LDA run on AuIn6Bi2 in No. 10 finished: density of electronic states g(E) within roughly 0.2 eV on either side of the Fermi level = 0.461 states/eV per atom
HSE run on V3Ag2 in No. 139 finished: density of electronic states g(E) within roughly 0.2 eV on either side of the Fermi level = 0.550 states/eV per atom
r²SCAN run on (001)-oriented FePd5Cu6 surface in No. 71, 5.7 Å film finished: density of electronic states g(E) within roughly 0.2 eV on either side of the Fermi level = 0.590 states/eV per atom, electron spin polarization in an energy window around EF = -39.01 %, max. atomic spin moment ms = 3.386 μB
GGA-PBEsol run on Ba4CaAg in P4/mmm, (110) surface, 5.8 Å film finished: density of electronic states g(E) within roughly 0.2 eV on either side of the Fermi level = 1.409 states/eV per atom
HISS run on (001)-oriented Co2Al3 surface in No. 139, 14.1 Å film finished: density of electronic states g(E) within roughly 0.2 eV on either side of the Fermi level = 0.201 states/eV per atom, electron spin polarization in an energy window around EF = 18.35 %, max. atomic spin moment ms = 1.223 μB
GGA-PBEsol run on Au2Al, (110) surface slab, about 8 Å thick finished: density of electronic states g(E) within roughly 0.2 eV on either side of the Fermi level = 0.346 states/eV per atom
LDA run on SrAg2Zn in No. 160 finished: density of electronic states g(E) within roughly 0.2 eV on either side of the Fermi level = 0.404 states/eV per atom, ⟨vF⟩ = 7.920 10⁵ m/s, Voigt–Reuss–Hill shear modulus = 21.10 GPa, Young's modulus (Voigt–Reuss–Hill average) = 56.16 GPa, elastic stiffness c11 = 113.1 GPa, elastic stiffness c12 = 57.79 GPa
GGA-PBEsol run on (100)-oriented Ba3SnCl2 surface in No. 71, 9.5 Å film finished: density of electronic states g(E) within roughly 0.2 eV on either side of the Fermi level = 0.268 states/eV per atom
r²SCAN run on (100)-oriented NpAsS surface in No. 129, 3.8 Å film finished: density of electronic states g(E) within roughly 0.2 eV on either side of the Fermi level = 0.350 states/eV per atom, electron spin polarization in an energy window around EF = 76.14 %, max. atomic spin moment ms = 3.529 μB
HSE run on (110)-oriented IrCo2Al surface in No. 123, 7.4 Å film (remark: doubtful) finished: density of electronic states g(E) within roughly 0.2 eV on either side of the Fermi level = 0.265 states/eV per atom
HSE run on (110)-oriented Sc2ZnN surface in No. 63, 9.3 Å film finished: density of electronic states g(E) within roughly 0.2 eV on either side of the Fermi level = 0.504 states/eV per atom
rMS-RPBEl run on LaCu2P2 in No. 164 finished: density of electronic states g(E) within roughly 0.2 eV on either side of the Fermi level = 0.577 states/eV per atom
LDA run on (101)-oriented ThCr2Si2-type LaCo2P2 surface in No. 139, 3.5 Å film finished: density of electronic states g(E) within roughly 0.2 eV on either side of the Fermi level = 0.953 states/eV per atom, electron spin polarization in an energy window around EF = -39.21 %, max. atomic spin moment ms = 0.403 μB
HSE12 run on YScAgCu in F-43m finished: density of electronic states g(E) within roughly 0.2 eV on either side of the Fermi level = 0.523 states/eV per atom
TM run on MnFeAl4 in P4/mmm finished: density of electronic states g(E) within roughly 0.2 eV on either side of the Fermi level = 0.250 states/eV per atom, electron spin polarization in an energy window around EF = -82.89 %, max. atomic spin moment ms = 1.122 μB
optPBE-vdW run on NbSn2 in No. 140 finished: density of electronic states g(E) within roughly 0.2 eV on either side of the Fermi level = 0.649 states/eV per atom